{"formula": "CuZnTe2", "sg": "P3m1", "case": "(11-20) surface, 6.2 Å film", "xc": "HSE06 hybrid DFT", "computed Eg [eV]": 0.00}
{"formula": "B11 TiAg", "sg": "P4/nmm", "xc": "HISS", "computed Eg [eV]": 0.00}